Calculated properties

With LAK, we obtain for Hf₅Rh₂In₄ [Pbam] (r2SCAN structure, axes c < a < b) a product ρλ of resistivity and mean free path (constant mean free path, along a) of 71.9 ×10⁻¹⁶ Ω m², a product ρλ of resistivity and mean free path (constant mean free path, along b) of 203 ×10⁻¹⁶ Ω m², a product ρλ of resistivity and mean free path (constant mean free path, along c) of 15.2 ×10⁻¹⁶ Ω m² and a product ρλ of resistivity and mean free path (constant mean free path, from the conductivity's mean over directions) of 35.4 ×10⁻¹⁶ Ω m². With LAK, we obtain for Y₂Cu₂In [P4/mbm] (r2SCAN structure) a product ρλ of resistivity and mean free path (constant mean free path, along a) of 17.8 ×10⁻¹⁶ Ω m², a product ρλ of resistivity and mean free path (constant mean free path, along c) of 8.79 ×10⁻¹⁶ Ω m² and a product ρλ of resistivity and mean free path (constant mean free path, from the conductivity's mean over directions) of 13.3 ×10⁻¹⁶ Ω m². With HSE06, we obtain for Cu3Al [Pmmn] (with the a axis shorter than b) (remark: not checked against measurements) a product ρλ of resistivity and mean free path (constant mean free path, along a) of 6.73 ×10⁻¹⁶ Ω m², a product ρλ of resistivity and mean free path (constant mean free path, along b) of 8.49 ×10⁻¹⁶ Ω m², a product ρλ of resistivity and mean free path (constant mean free path, along c) of 7.93 ×10⁻¹⁶ Ω m² and a product ρλ of resistivity and mean free path (constant mean free path, averaged over directions) of 7.64 ×10⁻¹⁶ Ω m². Calculations on SrCu₂Si₂ [I4/mmm] with GGA-PBEsol (remark: not checked against measurements) yield a product ρλ of resistivity and mean free path (constant mean free path, along a) of 13.8 ×10⁻¹⁶ Ω m², a product ρλ of resistivity and mean free path (constant mean free path, along c) of 10.0 ×10⁻¹⁶ Ω m² and a product ρλ of resistivity and mean free path (constant mean free path, averaged over directions) of 12.3 ×10⁻¹⁶ Ω m². Calculations on La₂Au [Pnma] (r2SCAN structure, axes b < a < c) with r²SCAN yield a product ρλ of resistivity and mean free path (constant mean free path, along a) of 18.1 ×10⁻¹⁶ Ω m², a product ρλ of resistivity and mean free path (constant mean free path, along b) of 16.2 ×10⁻¹⁶ Ω m², a product ρλ of resistivity and mean free path (constant mean free path, along c) of 36.4 ×10⁻¹⁶ Ω m² and a product ρλ of resistivity and mean free path (constant mean free path, from the conductivity's mean over directions) of 20.8 ×10⁻¹⁶ Ω m². With HSE06, we obtain for ThCr2Si2-type SrCo₂Si₂ [I4/mmm] (r2SCAN structure) a product ρλ of resistivity and mean free path (constant mean free path, along a) of 24.6 ×10⁻¹⁶ Ω m², a product ρλ of resistivity and mean free path (constant mean free path, along c) of 18.0 ×10⁻¹⁶ Ω m² and a product ρλ of resistivity and mean free path (constant mean free path, from the conductivity's mean over directions) of 21.9 ×10⁻¹⁶ Ω m². With LAK, we obtain for cubic Laves phase LaIr₂ (r2SCAN structure) a product ρλ of resistivity and mean free path (constant mean free path) of 32.5 ×10⁻¹⁶ Ω m². Calculations on CaZnPb [P63/mmc] (r2SCAN structure) with GGA-PBEsol yield a product ρλ of resistivity and mean free path (constant mean free path, along a) of 51.6 ×10⁻¹⁶ Ω m², a product ρλ of resistivity and mean free path (constant mean free path, along c) of 111 ×10⁻¹⁶ Ω m² and a product ρλ of resistivity and mean free path (constant mean free path, from the conductivity's mean over directions) of 62.8 ×10⁻¹⁶ Ω m². With GGA-PBEsol, we obtain for nickeline (NiAs) (r2SCAN structure) (remark: the lattice has imaginary phonons at 295 K in one or more functionals) a product ρλ of resistivity and mean free path (constant mean free path, along a) of 8.31 ×10⁻¹⁶ Ω m², a product ρλ of resistivity and mean free path (constant mean free path, along c) of 7.72 ×10⁻¹⁶ Ω m² and a product ρλ of resistivity and mean free path (constant mean free path, from the conductivity's mean over directions) of 8.11 ×10⁻¹⁶ Ω m². With r2SCAN + spin-orbit coupling, we obtain for La₂Ir₃Ge₅ [Ibam] (r2SCAN structure, axes c < a < b) a product ρλ of resistivity and mean free path (constant mean free path, along a) of 46.0 ×10⁻¹⁶ Ω m², a product ρλ of resistivity and mean free path (constant mean free path, along b) of 41.7 ×10⁻¹⁶ Ω m², a product ρλ of resistivity and mean free path (constant mean free path, along c) of 38.3 ×10⁻¹⁶ Ω m² and a product ρλ of resistivity and mean free path (constant mean free path, from the conductivity's mean over directions) of 41.8 ×10⁻¹⁶ Ω m². With GGA-PBEsol, we obtain for Hf₃Nb₂Ga₃ [P6₃/mcm] (r2SCAN structure) a product ρλ of resistivity and mean free path (constant mean free path, along a) of 35.2 ×10⁻¹⁶ Ω m², a product ρλ of resistivity and mean free path (constant mean free path, along c) of 26.1 ×10⁻¹⁶ Ω m² and a product ρλ of resistivity and mean free path (constant mean free path, from the conductivity's mean over directions) of 31.5 ×10⁻¹⁶ Ω m². With HSE06, we obtain for YPd [Cmcm] (remark: not checked against measurements) a product ρλ of resistivity and mean free path (constant mean free path, along a) of 12.8 ×10⁻¹⁶ Ω m², a product ρλ of resistivity and mean free path (constant mean free path, along b) of 23.0 ×10⁻¹⁶ Ω m², a product ρλ of resistivity and mean free path (constant mean free path, along c) of 8.66 ×10⁻¹⁶ Ω m² and a product ρλ of resistivity and mean free path (constant mean free path, averaged over directions) of 12.6 ×10⁻¹⁶ Ω m².